First-principles data

amorphous HfO2 with 6.7 OH per nm², reacted SiBr4 (split into Br3Si (on O) and Br (on Hf)), coverage 0.84 per nm²
functional: r2SCAN on r2SCAN+rVV10 geometries
remark: one small patch, and a learned potential made the glass; other products may be lower
shift of the vacuum level by the adsorbate (relative to the adsorbate-free surface): 1.10 eV

amorphous SiO2 with 4.1 OH per nm², adsorbed atomic F, coverage 0.69 per nm²
functional: r2SCAN on r2SCAN+rVV10 geometries
remark: one small patch, and a learned potential made the glass; the surface is metastable, as it has a lower form; a bond of the surface opens
shift of the vacuum level by the adsorbate (relative to the adsorbate-free surface): -0.44 eV

bare, unpassivated (0001) surface of the α polymorph of Al$_2$O$_3$, intact adsorbed HI, coverage 0.73 per nm²
functional: r2SCAN on r2SCAN+rVV10 geometries
remark: at best metastable, as a reacted form is lower
shift of the vacuum level by the adsorbate (relative to the adsorbate-free surface): -0.52 eV

β-Si3N4(0001) with 6.0 NH2 and 6.0 NH per nm², intact adsorbed H2O2, coverage 0.67 per nm²
functional: r2SCAN on r2SCAN+rVV10 geometries
shift of the vacuum level by the adsorbate (relative to the adsorbate-free surface): 0.63 eV